Simulation summary

compound	space group	case	functional	calculated energy gap [eV]
Ag$_{3}$Cu$_{4}$	Cm, #8	(010)-oriented surface, 6.9 Å thick film	HSE06	0.00
SnGeO3	R-3	sheet, 1 layer	HISS	5.12
HfZr$_{3}$InBi	Amm2, #38	-	r2SCAN	0.00
TaNb$_{3}$C$_{2}$N$_{2}$	P$\bar{6}$m2, #187	(11$\bar{2}$0)-oriented surface, 4.5 Å thick film	HSE06	0.00
LaAuGe	-	(11$\bar{2}$0) thin film, thickness: approx. 9 Å, indexing: ordered cell, substitution: Cd for outermost Au	HSE06	0.00
BeZnS$_{2}$	Pna2$_{1}$, #33	(100)-oriented surface, 6.2 Å thick film	r2SCAN	3.69
Sc2Se2Te	Immm	-	HSE06	1.45
Ba$_{2}$MgAu	R3m, #160	(11$\bar{2}$0)-oriented surface, 4.7 Å thick film	HISS	0.00